{"compound": "clean (0001) surface of ruthenium", "system": "N atom (bonded to 2 C and Mo, and to Ru of the surface) of intact adsorbed Mo(NtBu)2(NMe2)2, at a coverage of 0.63/nm²", "method": "r2SCAN ΔSCF on r2SCAN+rVV10 geometries", "remark": "its lab check passed, but had no case like this; partly dissociated, with a bond stretched by over 18%", "N 1s binding energy (referenced to the Fermi level, calibrated to one measured line) [eV]": 397.88}
{"compound": "single adatom of Sb at a step of type A (square microfacet) on Cu(111)", "method": "transition-state theory on r2SCAN+rVV10", "remark": "this method missed its lab check on barriers; the prefactor is assumed, and may be tenfold off", "single-path rate of adatom descent at the step via atomic exchange at 25 °C [s⁻¹]": 7.2e+09, "single-path rate of adatom descent at the step via atomic exchange at 100 °C [s⁻¹]": 2.1e+10, "single-path rate of adatom descent at the step via atomic exchange at 250 °C [s⁻¹]": 7.4e+10}